Calculated properties

According to rev-vdW-DF2, F adatom on Ir(211) already carrying 7.3 CO species/nm² (A = 1.09 nm²) (remark: the layer rearranges into a lower form than its reference) has a nearest-neighbour F_ads–Ir_surf distance of 1.95 angstrom.